First-principles data

Within GGA-PBEsol, BaSn(BO3)2 [R-3] is found to have an atomic volume of 12.8 Å³ per atom.

Within r²SCAN, LiSr₃NbN₄ [Pnna] is found to have an atomic volume of 16.8 Å³ per atom.